Computed values

Task: estimate the r2SCAN+rVV10 result for AuYSe<sub>2</sub> (Pmn2<sub>1</sub>, No. 31).
Answer: avg. on-site spring constant k of Y 92 N/m, avg. on-site spring constant k of Au 92 N/m and avg. on-site spring constant k of Se 118 N/m